Simulation summary

Within r2SCAN+rVV10 with HSE06 band edges, the Pt2B (0001)/lead selenide (111) contact (remark: this method failed a lab check: a barrier's change between two metals on one substrate) is found to have an electron barrier of 0.12 eV and a hole barrier of 0.03 eV. Co2RuInC (space group P4/mmm) was studied in r2SCAN + SOC, where its orbital moments (spins along c, Co) equals 0.020 μB. Ba3Co(CN)3 (space group P63/m) (at 300 K) was studied in r2SCAN, where its heat capacity weighted anharmonic linewidth percent of frequency equals 1.5. SrHgCdF6 (space group P-31c) was studied in r2SCAN, where its field gradient Vzz (Hg) equals 10.3 ×10²¹ V/m² and its field gradient's asymmetry (Hg) equals 0.00. Within GW (G0W0@HSE06), Ag2Te2O7 (space group Imma) is found to have a calculated band gap of 1.41 eV. HfTiMnIn (space group P4mm) was studied in r2SCAN + SOC, where its orbital moments (spins along c, Hf) equals -0.061 μB, its orbital moments (spins along c, Mn) equals 0.002 μB, its orbital moments (spins along c, In) equals -0.002 μB, its orbital moments (spins along a, Hf) equals -0.040 μB and its orbital moments (spins along a, Ti) equals -0.038 μB. Within r2SCAN, ScHfFeIr (space group F-43m) is found to have a mean spins by Hirshfeld partitioning (Fe) of 1.21 μB. BaCa2LaCo (space group P4/mmm) was studied in r2SCAN + SOC, where its magnetic anisotropy constant equals -0.13 MJ/m³ and its magnetic anisotropy energy equals -0.15 meV per magnetic atom. PbMgO3 (space group R3c) was studied in r2SCAN, where its rms displacement at 298 K (Pb, c) equals 0.064 Å, its rms displacement at 298 K (Pb, perpendicular to c) equals 0.060 Å, its rms displacement at 298 K (Mg, c) equals 0.076 Å, its rms displacement at 298 K (Mg, perpendicular to c) equals 0.072 Å, its rms displacement at 298 K (O, c) equals 0.080 Å and its rms displacement at 298 K (O, perpendicular to c) equals 0.073 Å. Electrons in Bi2GeO5 (space group C2/c) was studied in HSE06 + SOC, where its highest power factor over relaxation time (900 K) equals 13 ×10¹⁰ W/(m K² s). Within r2SCAN, LiIrTl2H6 (space group P-3m1) is found to have a quadrupole coupling size (Ir) of 164 MHz and a highest NQR line (Ir) of 81.8 MHz. The point defect Se_i in Zn3Se2S (space group Cc) was studied in HSE06, where its transition level above valence band (+2/+1) equals 0.27 eV.